Calculated properties

Formula	Symmetry	Case	Functional	Heat of solution of lithium on the aluminum sublattice [eV]	Heat of solution of lithium on the aluminum sublattice at the solubility limit [eV]	Misfit volume of substitutional lithium on the aluminum sublattice [Å3]
tetragonal Al2B9La2	I4/mmm	isolated Li impurity	r²SCAN	-0.29	0.09	0.5